Ti on Bi's site in rhombohedral Bi2Te3 in R-3m was studied in DD-RSH-CAM, where its shortest Ti–Te separation, defect charge 0 equals 2.88 Å, its Ti displacement from the ideal lattice site, charge state 0 equals 0.25 Å, its shortest Ti–Te separation, defect charge -1 equals 2.98 Å and its Ti displacement from the ideal lattice site, charge state -1 equals 0.19 Å.